First-principles data

- Cu2NiSn (space group Pmmn): PW91 density of states within about 0.2 eV of the Fermi energy 0.418 states/eV per atom
- Hf2Ti2CN (space group Cmmm), (010) surface, 3.8 Å film: GGA-PBE density of states within about 0.2 eV of the Fermi energy 1.109 states/eV per atom